Calculated properties

tetragonal Ga2GeSe (#122) by Boltzmann equation in r2SCAN+rVV10 -> fraction of the phonon thermal conductivity carried by interband tunneling at 300 K (r2SCAN BTE) 1.77 %, ratio of maximum to minimum directional lattice thermal conductivity at 300 K from the Boltzmann transport equation with the r2SCAN functional 1.05, smallest eigenvalue of the κL tensor at 300 K (r2SCAN-BTE) 10.23 W/mK, mean relative phonon linewidth at 300 K (BTE, r2SCAN) 1.10 %, direction-averaged lattice thermal conductivity κL at 300 K from dispersion-corrected r2SCAN 10.58 W/mK
orthorhombic TiCrAs2 (1 0 1) (#51) by r2SCAN meta-GGA -> surface energy per unit area 1.2 J/m2
LiTaO2 (P63/mmc) by Boltzmann equation in r2SCAN -> fraction of the phonon thermal conductivity carried by interband tunneling at 300 K (r2SCAN BTE) 0.38 %, ratio of maximum to minimum directional lattice thermal conductivity at 300 K from the Boltzmann transport equation with the r2SCAN functional 4.50, smallest eigenvalue of the κL tensor at 300 K (r2SCAN-BTE) 8.01 W/mK, mean relative phonon linewidth at 300 K (BTE, r2SCAN) 1.58 %, r2SCAN direction-averaged lattice thermal conductivity κL at 300 K 26.7 W/mK
TaPd (P4/nmm) by r2SCAN meta-GGA -> calculated density 14.56 g/cc, energy above the convex hull of competing phases -10 meV atom⁻¹, cohesive energy per atom 6.40 eV per atom, electronic density of states at the Fermi level N(EF) 0.48 per eV per atom
monoclinic Al3AsSe3 (#8), temperature: 300, grain: 1 by Boltzmann equation in r2SCAN -> mean κ_lat at T = 300 K obtained by solving the phonon Boltzmann equation with r2SCAN force constants 11.40 W/mK, smallest eigenvalue of the κL tensor at 300 K (r2SCAN-BTE) 7.49 W/mK, ratio of maximum to minimum directional lattice thermal conductivity at 300 K from the Boltzmann transport equation with the r2SCAN functional 2.28, mean relative phonon linewidth at 300 K (BTE, r2SCAN) 0.68 %, fraction of the phonon thermal conductivity carried by interband tunneling at 300 K (r2SCAN BTE) 0.45 %, κl,avg at T = 300 K and grain size d = 1 nm from r²SCAN Boltzmann transport calculations 0.535 W/mK
triclinic potassium gadolinium double molybdate by r2SCAN+U -> compression modulus 51 GPa
orthorhombic V6Mo5Fe (1 2 1) (#71) by r2SCAN meta-GGA -> surface energy per unit area 3.0 J/m2
TbCd3 (P63/mmc) by anisotropic Eliashberg theory in PBEsol -> Tc obtained by solving the anisotropic Eliashberg equations 0.2 K